Within binary-encounter-Bethe (BEB) theory on G0W0 levels//ωB97X-D3(BJ), gaseous Ir(Me-amd)(CO) (name: carbonyl(N,N'-dimethylacetamidinato)iridium) (remark: not checked against measurements) is found to have a total electron-impact ionization cross section Q_ion(50 eV) of 26.1 Å², a total electron-impact ionization cross section Q_ion(70 eV) of 27.4 Å², a total electron-impact ionization cross section Q_ion(100 eV) of 26.6 Å², a total electron-impact ionization cross section Q_ion(200 eV) of 21.3 Å², a total electron-impact ionization cross section Q_ion(500 eV) of 12.6 Å² and a total electron-impact ionization cross section Q_ion(1000 eV) of 7.66 Å².
gaseous MgCp(NHtBu) (name: (tert-butylamido)(cyclopentadienyl)magnesium) was studied in binary-encounter-Bethe (BEB) theory on G0W0 levels//ωB97X-D3(BJ) (remark: not checked against measurements), where its total electron-impact ionization cross section Q_ion(50 eV) equals 28.4 Å², its total electron-impact ionization cross section Q_ion(70 eV) equals 29.6 Å², its total electron-impact ionization cross section Q_ion(100 eV) equals 28.4 Å², its total electron-impact ionization cross section Q_ion(200 eV) equals 22.2 Å², its total electron-impact ionization cross section Q_ion(500 eV) equals 12.8 Å² and its total electron-impact ionization cross section Q_ion(1000 eV) equals 7.72 Å².
Within binary-encounter-Bethe (BEB) theory on G0W0 levels//ωB97X-D3(BJ), gaseous AuMe2(PMe3) (name: dimethyl(trimethylphosphine)gold) (remark: not checked against measurements) is found to have a total electron-impact ionization cross section Q_ion(50 eV) of 27.4 Å², a total electron-impact ionization cross section Q_ion(70 eV) of 28.4 Å², a total electron-impact ionization cross section Q_ion(100 eV) of 27.3 Å², a total electron-impact ionization cross section Q_ion(200 eV) of 21.3 Å², a total electron-impact ionization cross section Q_ion(500 eV) of 12.4 Å² and a total electron-impact ionization cross section Q_ion(1000 eV) of 7.48 Å².
gaseous GaH2(OH2) (name: aquadihydridogallium) was studied in binary-encounter-Bethe (BEB) theory on G0W0 levels//ωB97X-D3(BJ) (remark: not checked against measurements), where its total electron-impact ionization cross section Q_ion(50 eV) equals 6.82 Å², its total electron-impact ionization cross section Q_ion(70 eV) equals 7.11 Å², its total electron-impact ionization cross section Q_ion(100 eV) equals 6.91 Å², its total electron-impact ionization cross section Q_ion(200 eV) equals 5.66 Å², its total electron-impact ionization cross section Q_ion(500 eV) equals 3.57 Å² and its total electron-impact ionization cross section Q_ion(1000 eV) equals 2.27 Å².
Within binary-encounter-Bethe (BEB) theory on G0W0 levels//ωB97X-D3(BJ), gaseous Cr(CO)4(N2) (name: tetracarbonyl(dinitrogen)chromium) (remark: not checked against measurements) is found to have a total electron-impact ionization cross section Q_ion(50 eV) of 17.0 Å², a total electron-impact ionization cross section Q_ion(70 eV) of 19.0 Å², a total electron-impact ionization cross section Q_ion(100 eV) of 19.5 Å², a total electron-impact ionization cross section Q_ion(200 eV) of 16.8 Å², a total electron-impact ionization cross section Q_ion(500 eV) of 10.6 Å² and a total electron-impact ionization cross section Q_ion(1000 eV) of 6.61 Å².
gaseous WCp(CO)(NO) (name: carbonyl(cyclopentadienyl)(nitrosyl)tungsten) was studied in binary-encounter-Bethe (BEB) theory on G0W0 levels//ωB97X-D3(BJ) (remark: not checked against measurements; a ground state's spin is unsure), where its total electron-impact ionization cross section Q_ion(50 eV) equals 23.4 Å², its total electron-impact ionization cross section Q_ion(70 eV) equals 24.7 Å², its total electron-impact ionization cross section Q_ion(100 eV) equals 24.2 Å², its total electron-impact ionization cross section Q_ion(200 eV) equals 19.4 Å², its total electron-impact ionization cross section Q_ion(500 eV) equals 11.6 Å² and its total electron-impact ionization cross section Q_ion(1000 eV) equals 7.04 Å².
Within binary-encounter-Bethe (BEB) theory on G0W0 levels//ωB97X-D3(BJ), gaseous MoCp2(OH) (name: bis(cyclopentadienyl)(hydroxo)molybdenum) (remark: not checked against measurements) is found to have a total electron-impact ionization cross section Q_ion(50 eV) of 32.6 Å², a total electron-impact ionization cross section Q_ion(70 eV) of 34.0 Å², a total electron-impact ionization cross section Q_ion(100 eV) of 32.8 Å², a total electron-impact ionization cross section Q_ion(200 eV) of 25.9 Å², a total electron-impact ionization cross section Q_ion(500 eV) of 15.1 Å² and a total electron-impact ionization cross section Q_ion(1000 eV) of 9.14 Å².
Within binary-encounter-Bethe (BEB) theory on Hartree-Fock orbitals with an ωB97M-V threshold, gaseous FeCpEt(CO)2 (name: dicarbonyl(cyclopentadienyl)(ethyl)iron) (remark: not checked against measurements) is found to have a total electron-impact ionization cross section Q_ion(50 eV) of 21.4 Å², a total electron-impact ionization cross section Q_ion(70 eV) of 23.5 Å², a total electron-impact ionization cross section Q_ion(100 eV) of 23.7 Å², a total electron-impact ionization cross section Q_ion(200 eV) of 19.9 Å², a total electron-impact ionization cross section Q_ion(500 eV) of 12.3 Å² and a total electron-impact ionization cross section Q_ion(1000 eV) of 7.59 Å².
gaseous Hf(MeCp)2Me (name: methylbis(methylcyclopentadienyl)hafnium) was studied in binary-encounter-Bethe (BEB) theory on G0W0 levels//ωB97X-D3(BJ) (remark: not checked against measurements), where its total electron-impact ionization cross section Q_ion(50 eV) equals 38.7 Å², its total electron-impact ionization cross section Q_ion(70 eV) equals 40.0 Å², its total electron-impact ionization cross section Q_ion(100 eV) equals 38.3 Å², its total electron-impact ionization cross section Q_ion(200 eV) equals 29.7 Å², its total electron-impact ionization cross section Q_ion(500 eV) equals 17.2 Å² and its total electron-impact ionization cross section Q_ion(1000 eV) equals 10.3 Å².
Within binary-encounter-Bethe (BEB) theory on G0W0 levels//ωB97X-D3(BJ), gaseous Ni(Me-amd)2 (name: bis(N,N'-dimethylacetamidinato)nickel) (remark: not checked against measurements) is found to have a total electron-impact ionization cross section Q_ion(50 eV) of 34.4 Å², a total electron-impact ionization cross section Q_ion(70 eV) of 36.7 Å², a total electron-impact ionization cross section Q_ion(100 eV) of 36.3 Å², a total electron-impact ionization cross section Q_ion(200 eV) of 29.8 Å², a total electron-impact ionization cross section Q_ion(500 eV) of 18.2 Å² and a total electron-impact ionization cross section Q_ion(1000 eV) of 11.2 Å².
gaseous HfCp(NMe2) (name: (cyclopentadienyl)(dimethylamido)hafnium) was studied in binary-encounter-Bethe (BEB) theory on G0W0 levels//ωB97X-D3(BJ) (remark: not checked against measurements; spin-contaminated), where its total electron-impact ionization cross section Q_ion(50 eV) equals 26.9 Å², its total electron-impact ionization cross section Q_ion(70 eV) equals 27.6 Å², its total electron-impact ionization cross section Q_ion(100 eV) equals 26.3 Å², its total electron-impact ionization cross section Q_ion(200 eV) equals 20.3 Å², its total electron-impact ionization cross section Q_ion(500 eV) equals 11.7 Å² and its total electron-impact ionization cross section Q_ion(1000 eV) equals 7.05 Å².
Within binary-encounter-Bethe (BEB) theory on G0W0 levels//ωB97X-D3(BJ), gaseous HfMeCl2 (name: dichloro(methyl)hafnium) (remark: not checked against measurements) is found to have a total electron-impact ionization cross section Q_ion(50 eV) of 14.5 Å², a total electron-impact ionization cross section Q_ion(70 eV) of 15.0 Å², a total electron-impact ionization cross section Q_ion(100 eV) of 14.3 Å², a total electron-impact ionization cross section Q_ion(200 eV) of 11.0 Å², a total electron-impact ionization cross section Q_ion(500 eV) of 6.27 Å² and a total electron-impact ionization cross section Q_ion(1000 eV) of 3.76 Å².